Simulation summary

delta1-MoN, dilute Ti$_{Mo}$ defect; DFT (r2SCAN) (remark: with a chemical potential of 0.0 eV for the replaced atom); heat of solution from its element: -3.58 eV